Computed values

Formula; Symmetry; Case; Functional; (+/0) CTL above the VBM [eV]; Donor ionization energy (+/0) [eV]; Acceptor ionization energy (0/−) [eV]; (0/−) CTL below the CBM [eV]
Cu2P7; C2/m; S on P's site, site 8j at 0.12 0.34 0.17; r2SCAN with HSE06 band edges; 0.29; 1.00; 0.95; 0.34